Simulation summary

compound & space group & system & method & remark & result \\
\hline
gaseous AlMe2(OAc) & - & name: (acetato)dimethylaluminium & G0W0@ωB97X-D3(BJ)//ωB97X-D3(BJ) & not checked against measurements & binding energy of occupied level 14 (counted from the highest, with levels of like energy grouped) 30.9 eV; binding energy of occupied level 15 (counted from the highest, with levels of like energy grouped) 34.3 eV \\
OH-terminated α-cristobalite SiO2(101) with 4.9 single Si-OH groups per nm² & - & band of the O-H stretch of weakly hydrogen-bonded OH bonded to Si (the higher in wavenumber of 2 such; 2 modes per cell) at the reacting site before the step O-H* + Ru(EtCp)(dmpd) → O-Ru(dmpd)* + EtCpH (dmpd = 2,4-dimethylpentadienyl), computational cell 1.6 nm² in area & rev-vdW-DF2 & - & mean length of the stretching bonds 0.976 Å \\
Ni(CO)4 on Al/Ni-terminated NiAl(110) with 22.4 preadsorbed Ni atoms per nm² & - & slab area 0.94 × 10⁻¹⁴ cm² per cell & r2SCAN+rVV10//rev-vdW-DF2 & the same calculation in rev-vdW-DF2 missed its lab check on clean surfaces; the surface itself rearranges; may include the slab's own magnetism; an adsorbed state may be short-lived; it may split as it lands & change in adsorption energy from the clean surface (positive if weaker) -0.99 eV \\
In-Ga-Zn oxide (amorphous, 10:1:1 metal atomic ratio) & - & In atom (with a share of the trapped electrons; neighbours O at 2.08, 2.17 and 2.19 Å; nearest metal In at 2.93 Å; 2.66 Å from the defect) at interstitial H (charge -1; as a hydroxyl; nearest metals In at 2.6 Å, In at 2.6 Å, In at 2.7 Å, In at 2.8 Å and In at 3.1 Å) & LAK on r2SCAN geometries & such values missed their lab check, which had only other elements; a learned potential made the glass; it may ionize in a larger cell; metals trap two of the electrons, and in HSE06 such forms are almost never as stable as charge +1 & quadrupole coupling C_Q of ¹¹⁵In -375 MHz; field-gradient asymmetry η 0.15 \\
amorphous InGaZnO4 (cooled at 3 K/ps) & - & O atom (bonded to 1 In, 1 Ga and 1 Zn; 2.49 Å from the defect) at interstitial H (charge -1; as H on metal; nearest metals In at 1.8 Å, Zn at 2.5 Å, Ga at 2.9 Å, In at 3.1 Å and Ga at 3.1 Å) & r2SCAN meta-GGA & not checked against measurements; a learned potential made the glass; usually not the lowest form at this charge; includes a lasting rearrangement of the glass; without the cell's charged background, about 0.2 eV higher per unit of positive charge; with the core hole its sign may differ & initial-state O 1s binding-energy shift (relative to its element's mean in the defect-free film) -0.29 eV; initial-state O 1s binding-energy shift (relative to the same atom without the defect) 0.20 eV \\
MgO & - & Mg-site Co, spin state with total moment 0 μB for defect charge +1 and 1 μB for defect charge 0, metastable form of the defect at charge 0 & r2SCAN + one-dimensional multiphonon theory with HSE06 coupling & the spin is unsure; a lower electronic state was found; a real capture probably passes through an excited state; other routes probably dominate; depends on where the coupling is taken; such values missed their lab check badly, and real capture can be far faster & direct multiphonon capture cross-section at 300 K (hole capture at charge 0) 6.3e-21 cm² \\
beta-Si3N4 & P63/m & P on Si's site next to interstitial O, charge 0, Cs symmetry & HSE06 at r2SCAN's lattice & - & bond length O-P (at the defect) 1.482 Å \\
β-Ga2O3 & - & Ga-site Ca adjacent to Ga-site Sn, energetically preferred configuration in each charge state & DD-r2SCAN & not checked against measurements & transition level above valence band (+1/0) 1.23 eV; pressure coefficient of the transition level's height above the valence band (+1/0) -6 meV/GPa; pressure coefficient of the transition level's depth below the conduction band (+1/0) 51 meV/GPa \\
aqueous HfF3-NH2 & - & before any attack on the bond shown by the dash & B3LYP-D4/C-PCM & - & Hf-N distance (bond to the leaving group) 2.023 Å \\
zinc-blende Ge0.5Si0.5 & F-43m & Ge-site O, q=-1, 1 unpaired electron, O off its site, interstitial-plus-vacancy-like, ordered cell, phonon–free-carrier scattering off & r2SCAN + T-matrix and Boltzmann transport & this method missed its lab check on dopants that give free carriers; leaves out scattering by the defect's spin or reorientation; the real, disordered material conducts heat much less well & threshold defect concentration (lowering the lattice thermal conductivity at 300 K by 10%) 1.5e+18 cm⁻³; threshold defect concentration (lowering the lattice thermal conductivity at 300 K by 50%) 2.2e+19 cm⁻³ \\
monoclinic ZrO2 & P21/c & Zr-site La adjacent to an O-site vacancy, q = +2, S = 1/2, 3-fold coordinated O site with a mean Zr–O distance of 2.09 Å, approximate C1 symmetry & HSE06 hybrid DFT & - & net spin on all the La atoms 0.00 electrons; net spin on all the O atoms 1.04 electrons; net spin on all the Zr atoms -0.04 electrons \\
aqueous-phase scission of the tin–oxygen bond in Sn(OH)3-OSn(OH)3 (a molecular model for SnO2) by the F⁻ ion & - & with 6 extra explicit water molecules and 1 M etchant, route where the new group first attaches to the metal & ωB97M-V/SMD//B3LYP-D4 & this method missed its lab check; includes the metal's uptake of water; the metal may hold too few waters; forms with a further bridge, which can be much lower, were left out & electronic energy of the first transition state relative to the separated reactants (Sn-F forms) -156.9 kJ/mol; electronic energy of the intermediate relative to the separated reactants (with the bond whole and a new group other than water on the metal) -230.0 kJ/mol; electronic energy of the product complex relative to the separated reactants -199.6 kJ/mol \\